Computed values

Task: estimate the DFT (r2SCAN) result for B-Nb2O5 [C2/c] (-1.6% uniaxial strain along [010]).
Answer: computed smallest direct gap 3.189 eV
Measurements on unstrained Nb2O5 (orthorhombic, Pbam) find a band gap of 3.5 eV.

Q: What does DFT (PBEsol) give for YAlN2 [R3m] (at p = 1.5 GPa)?
A: The volume is 14 Å³/atom.

Q: What does DFT (PBEsol) give for CaCu2GeSe4 [I-4]?
A: The density is 4.809 g/cm³, the mean distance to the nearest neighbour is 2.458 Å, the lattice constant a is 5.686 Å, the lattice constant c is 11.87 Å and the mean distance from the Ge site to its 4 nearest neighbours is 2.421 Å.

Task: estimate the DFT (r2SCAN) result for ordered Ta0.75Nb0.25N [C2/c].
Answer: formation energy -1.3 eV/atom